{"formula": "splitting of a free RuO3F2 molecule into neutral RuO2F2 and O fragments", "xc": "ωB97M-V//ωB97X-D3(BJ)", "remark": "not checked against measurements; unsure, as CCSD(T) disagrees; spin-contaminated", "dissociation energy at 0 K [eV]": 1.44}
{"formula": "α-alumina", "case": "point defect As_{i}", "xc": "r2SCAN meta-GGA", "r_min(As–O), charge state q = +3 [angstrom]": 1.76, "r_min(As–O), charge state q = +1 [angstrom]": 1.90, "r_min(As–O), charge state q = -1 [angstrom]": 1.80}
{"formula": "the first transition state in the aqueous cleavage of the Si-O bond of SiF3-OAs(OH)2 (a cluster model of arsenic-doped oxide) by HF", "case": "3 further explicit waters, etchant at 1 mol/L, associative path; at this point: Si-F forms and H transfer", "xc": "B3LYP-D4/C-PCM", "r(Si–O_leaving) [angstrom]": 1.595, "imaginary frequency magnitude [1/cm]": 107, "bond-forming Si–F distance [angstrom]": 2.405, "∠(forming bond, bond to LG) [°]": 81}
{"formula": "thermal (plasma-free) ALD of Ru on Ru(0001), Ru(Me-amd)2(CO)2 + CH3CH(CH3)OH chemistry", "case": "doses: 10 Pa for 2 s then 100 Pa for 10 s, with 5 s purges, Me-amd: N,N'-dimethylacetamidinate", "xc": "a mean-field microkinetic model on r²SCAN+rVV10//rev-vdW-DF2 (worse than guessing on published processes)", "remark": "this model missed its lab check; the model has no sink for the precursor's carbon, so any that stays limits growth; no growth of Ru, with solid C favoured; that may be false, as this functional puts deposition too far uphill", "net Ru GPC at 100 °C [atoms/nm²]": 0.00, "net Ru GPC at 200 °C [atoms/nm²]": 0.00, "net Ru GPC at 300 °C [atoms/nm²]": 0.00, "net Ru GPC at 400 °C [atoms/nm²]": 0.00}